Calculated properties

- Fe3Ni2 (space group P-3m1): mBEEF density of states N(E) averaged over approximately EF ± 0.2 eV 0.594 states/eV per atom, spin polarization ratio near the Fermi energy -52.11 %, maximum atom-resolved spin moment 3.031 μB; vs measured: Fe0.6Ni0.4 (alloy, Fm-3m): ordered moment 2.44 μB (polycrystal, for Fe, 298 K, disordered, neutron scattering)
- Ag2 Cd1 Pd4 Zn1 (space group P4/mmm): r²SCAN density of states N(E) averaged over approximately EF ± 0.2 eV 0.239 states/eV per atom, G_VRH 34.13 GPa, polycrystalline Young's modulus (Hill) 94.56 GPa, elastic tensor component C11 191.4 GPa, elastic tensor component C12 85.79 GPa, elastic tensor component C13 134.2 GPa
- Ag1 Cu2 In1 Pd2 (space group P-6m2), same cell size and shape as Ni2AgCu2In: AM05 density of states N(E) averaged over approximately EF ± 0.2 eV 0.339 states/eV per atom
- TiNi2Si3 (space group R3m), at 1.5 GPa: GGA-PBEsol density of states N(E) averaged over approximately EF ± 0.2 eV 0.295 states/eV per atom